First-principles data

## amorphous indium-zinc oxide (2:1 In:Zn), O atom (bonded to 2 In and 2 Zn; 2.83 Å from the defect) at an O vacancy holding two H (charge 0; as two H on metals; the missing O was bonded to 2 In and 2 Zn; nearest metals In at 2.1 Å, Zn at 2.2 Å, Zn at 2.3 Å, In at 2.3 Å and Zn at 3.3 Å)
r²SCAN results
remark: such values missed their lab check; a learned potential made the glass
oxygen-17 quadrupolar coupling C_Q: -1.54 MHz
electric field gradient asymmetry parameter: 0.79